{"compound": "bare RuAl(110)", "system": "P atom (bonded to 2 Ru and 2 Al of the surface) of reacted PCl3 (split into P (on Al and Ru) and 3 × Cl (on Al and Ru)), coverage 1.00 per nm²", "method": "r2SCAN+rVV10", "remark": "other products may be lower", "shortest P–Ru bond length to the surface [Å]": 2.20, "longest P–Ru bond length to the surface [Å]": 2.21, "shortest P–Al bond length to the surface [Å]": 2.64, "longest P–Al bond length to the surface [Å]": 2.66, "height above the topmost non-hydrogen atom of the adsorbate-free surface [Å]": 1.6}
{"compound": "reaction Mo(N(CH3)2)2* → Mo(CH3NCH2)(N(CH3)2)* + H* on Mo/N-terminated β-Mo2N(001)", "method": "harmonic transition-state theory on r2SCAN+rVV10//rev-vdW-DF2", "remark": "the same calculation in rev-vdW-DF2 missed its lab check on barriers; the barrier may be too low, as DFT didn't follow the whole path", "decadic logarithm of the forward rate coefficient in s⁻¹ at 200 °C": 7.1, "decadic logarithm of the forward rate coefficient in s⁻¹ at 300 °C": 8.2, "decadic logarithm of the forward rate coefficient in s⁻¹ at 400 °C": 8.9, "common logarithm of the rate constant of the back reaction in s⁻¹ per site, at 300 °C and unit coverages": 4.4}
{"compound": "Zn-Ti co-doped wurtzite GaN with 8.33% Zn and 8.33% Ti on the cation sites", "system": "zero external stress, random alloy modelled by one Ga40Zn4Ti4N48 SQS", "method": "r2SCAN+rVV10", "mean Bader net atomic charge on gallium [e]": 1.67, "mean Bader net atomic charge on zinc [e]": 1.12, "mean Bader net atomic charge on titanium [e]": 2.04, "mean Bader net atomic charge on nitrogen [e]": -1.65}
{"compound": "Ag_1 on Cu(100)", "method": "transition-state theory on r2SCAN+rVV10", "remark": "this method missed its lab check on barriers", "hopping rate per path in the easiest direction at 25 °C [s⁻¹]": 92000, "hopping rate per path in the easiest direction at 100 °C [s⁻¹]": 2.8e+06, "hopping rate per path in the easiest direction at 250 °C [s⁻¹]": 1.4e+08, "hopping rate per path in the easiest direction at 400 °C [s⁻¹]": 1.2e+09}
{"compound": "N on O's site in amorphous In-Ga oxide (In:Ga = 3:1)", "system": "at an O site originally bonded to Ga at 1.93 Å, Ga at 1.93 Å, In at 2.13 Å", "method": "HSE06 (relaxed in HSE06)", "remark": "a learned potential made the glass; not checked against measurements, and a related check on crystals missed; the RPA puts such levels lower in energy; one site in one model", "trap depth E_c − E_t (+/-) [eV]": 0.40}
{"compound": "NO* → N* + O* on Si-terminated tetragonal WSi2(112)", "method": "harmonic transition-state theory on optB88-vdW//rev-vdW-DF2", "remark": "the same calculation in rev-vdW-DF2 missed its lab check on barriers; the surface itself rearranges", "decadic logarithm of the forward rate coefficient in s⁻¹ at 200 °C": 11.8, "decadic logarithm of the forward rate coefficient in s⁻¹ at 300 °C": 12.1, "decadic logarithm of the forward rate coefficient in s⁻¹ at 400 °C": 12.3, "common logarithm of the rate constant of the back reaction in s⁻¹ per site, at 300 °C and unit coverages": -11.5}
{"compound": "pristine p(2×2)-reconstructed Si(100) with buckled dimers", "system": "Si atom (in Cl5Si2; bonded to 3 Cl and Si) of reacted Si2Cl6 (split into Cl5Si2 (on Si) and Cl (on Si)), coverage = 0.85/nm2", "method": "r2SCAN+rVV10", "remark": "other products may be lower", "shortest Si-Cl bond distance [Å]": 2.02, "d_max(Si–Cl) [Å]": 2.09, "length of the Si–Si bond [Å]": 2.35, "height above the topmost non-hydrogen atom of the adsorbate-free surface [Å]": 3.0}
{"compound": "Si substituting for Ti at the coincidence interface of C54 TiSi2(001) with Ti-terminated TiN(111)", "system": "one antisite atom per 1.38 nm², matched at 7:19 surface cells, rotated by 4.2°, TiN strained by -3.1% and -3.6%, with a the shortest axis and c the longest", "method": "r2SCAN", "remark": "this method missed its lab check; an idealized interface, with no sites tried inside the TiN; the host has moments that may be an artifact; the interface was relaxed in a higher electronic state; the conductor would break within itself first", "work-of-separation change per antisite atom, Rice–Wang, TiSi2 fracture surface (embrittling if negative) [eV]": -0.69, "ΔW_sep, antisite on the TiSi2 fracture surface, per unit area [J m⁻²]": -0.08}
{"compound": "CCHCHCC(C)O* dissociation into CCHCHC* and CCO* on Ir(111)", "method": "harmonic transition-state theory on r2SCAN+rVV10//rev-vdW-DF2", "remark": "the same calculation in rev-vdW-DF2 missed its lab check on barriers", "decadic logarithm of the forward rate coefficient in s⁻¹ at 200 °C": 7.9, "decadic logarithm of the forward rate coefficient in s⁻¹ at 300 °C": 8.8, "decadic logarithm of the forward rate coefficient in s⁻¹ at 400 °C": 9.5, "common logarithm of the rate constant of the back reaction in s⁻¹ per site, at 300 °C and unit coverages": 1.9}
{"compound": "isolated Mo atom on substrate-free 1H-WSe2 single layer with two side-by-side through-thickness Se divacancies", "method": "HSE06+rVV10 on r2SCAN+rVV10 geometries", "remark": "not checked against measurements; leaving the opening costs more", "out-of-plane migration barrier through the layer from the landing site [eV]": 1.18}
{"compound": "amorphous form of InGaZnO4", "system": "In atom (bonded to 5 O; to 4 O without the defect; 3.04 Å from the defect) at an O vacancy (charge +2; the missing O was bonded to 2 In and 1 Ga; nearest metals In at 2.3 Å, Ga at 2.9 Å, In at 3.0 Å, Ga at 3.7 Å and Ga at 3.8 Å)", "method": "LAK on r2SCAN geometries", "remark": "such values missed their lab check, which had only other elements; a learned potential made the glass", "¹¹⁵In C_Q [MHz]": 246}
{"compound": "anatase TiO2:Dy (2 Dy replacing Ti, 1 O vacancy, 12-formula-unit cell)", "system": "most stable arrangement identified, cell fully relaxed at 0 GPa", "method": "PBEsol", "remark": "the same calculation in r2SCAN+rVV10 missed its lab check; the rutile cell is partly reconstructed; the rutile cell can't hold a distortion that may lower it; the anatase cell is partly reconstructed; these methods wrongly put other TiO2 phases below rutile", "total energy with respect to the rutile phase [meV per formula unit]": -70.5}
{"compound": "MoI2(a) → MoI(a) + I(a) on the Si-terminated (110) face of Mo3Si", "method": "harmonic transition-state theory on r2SCAN+rVV10//rev-vdW-DF2", "remark": "the same calculation in rev-vdW-DF2 missed its lab check on barriers", "decadic logarithm of the forward rate coefficient in s⁻¹ at 200 °C": 6.9, "decadic logarithm of the forward rate coefficient in s⁻¹ at 300 °C": 7.9, "decadic logarithm of the forward rate coefficient in s⁻¹ at 400 °C": 8.6, "common logarithm of the rate constant of the back reaction in s⁻¹ per site, at 300 °C and unit coverages": 11.9}
{"compound": "Mo(110) (clean surface)", "system": "MoOF4 adsorbed on a full inhibitor layer of bis(dimethylamino)dimethylsilane (bound by SiMe2(NMe2)2 → SiC6H17N2* + ½ H2; 2.0 per nm²), 1.54 nm² supercell, gas pressure 10 Pa", "method": "transition-state theory on rev-vdW-DF2//r2SCAN+rVV10", "remark": "not checked against measurements; its electronic state is in doubt; the inhibitors move aside, over an unknown barrier; with estimated vibrations", "log10 of the equilibrium fractional coverage by the intact molecule at 400 °C, ignoring reactions": 0.0}
{"compound": "amorphous In-Ga-Zn oxide (In:Ga:Zn = 10:1:1)", "system": "O atom (bonded to 2 In, 1 Ga and 1 Zn; 3.38 Å from the defect) at interstitial H (charge -1; as H on metal; nearest metals Zn at 1.8 Å, In at 2.0 Å, In at 2.1 Å, Zn at 3.2 Å and In at 3.3 Å)", "method": "r2SCAN", "remark": "not checked against measurements; a learned potential made the glass; usually not the lowest form at this charge; without the cell's charged background, about 0.2 eV higher per unit of positive charge; with the core hole its sign may differ", "O 1s binding energy shift in the initial-state approximation, relative to the O mean in the pristine film [eV]": 0.11, "initial-state ΔBE(O 1s) vs. the same atom without the defect [eV]": -0.01}
{"compound": "baddeleyite-type HfO2", "system": "Ni dopant on a Hf site, μ_tot(q = -2) = 2 μB, μ_tot(q = -3) = 1 μB", "method": "HSE06", "remark": "such values missed their lab check", "Franck–Condon shift d_FC in charge state -2, from the geometry of charge state -3 [eV]": 1.61}
{"compound": "monoclinic ZrO2(-111) hydroxylated to 4.5 bridged OH groups/nm²", "system": "O atom (in CHO2; bonded to C, and to Zr of the surface; one of 2 alike) of reacted HCOOH (split into CHO2 (on Zr) and H (on O)), coverage = 0.75/nm2", "method": "r2SCAN+rVV10", "remark": "other products may be lower", "interatomic distance between bonded O and C atoms [Å]": 1.24, "O–Zr bond length to the surface [Å]": 2.25, "height above the topmost non-hydrogen atom of the adsorbate-free surface [Å]": 0.9}
{"compound": "SiHN(C(CH3)(NCH(CH3)2))(CH(CH3)2) adsorbed on Ni/Si-terminated NiSi(010) (axes b < a < c)", "method": "rev-vdW-DF2", "remark": "this method missed its lab check", "E_f (vs. CH4(g), NH3(g), SiH4(g), H2(g)) [eV]": 4.28}
{"compound": "formation of the GaCl(OH)⁺/OH⁻ ion pair in electron collisions with free GaCl(OH)2 molecules", "method": "CCSD(T)//ωB97X-D3(BJ)", "remark": "not checked against measurements", "0 K thermochemical threshold energy [eV]": 10.58}
{"compound": "gas-phase dissociation CFCl2Br⁺ (in loosely held pieces) → CFCl2⁺ + Br", "method": "ωB97M-V//ωB97X-D3(BJ)", "remark": "not checked against measurements", "dissociation energy D_0 [eV]": 0.23}
{"compound": "the gas-phase dissociative ionization e⁻ + Y(MeCp) → Y + MeCp⁺ + 2 e⁻", "method": "r2SCAN-D4//ωB97X-D3(BJ)", "remark": "not checked against measurements; a ground state's spin is unsure; an atom's spin-orbit lowering may be too small", "0 K thermochemical threshold energy [eV]": 11.45}
{"compound": "bare ruthenium (0001) substrate", "system": "band of the antisymmetric deformation of CH3 bonded to C (2 modes per cell) at the reacting site before the step Et* + H* → C2H6 (earlier: C2H6 dissociates at a bond to H), cell covering 1.0 square nanometres", "method": "PBEsol", "remark": "such values missed their lab check in r2SCAN+rVV10", "intensity-weighted average harmonic wavenumber [cm-1]": 1393}
{"compound": "diffusion of host Ti atoms along the [1-210](10-11) STGB of HCP titanium", "method": "r2SCAN", "remark": "this method missed its lab check; not relaxed in its magnetic state", "minimum activation energy over directions, referenced to bulk diffusion [eV]": -1.15}
{"compound": "cubic W", "space_group": "Im-3m", "system": "vacancy-trapped phosphorus, vacancies in thermal equilibrium, P2 partial pressure of 1 bar, neglecting compound formation", "method": "r2SCAN+rVV10 on rescaled r2SCAN geometries", "remark": "not checked against measurements", "log₁₀ solubility of P (P/host atomic ratio) at 100 °C": -7.7, "log₁₀ solubility of P (P/host atomic ratio) at 400 °C": -5.9, "log₁₀ solubility of P (P/host atomic ratio) at 800 °C": -5.0}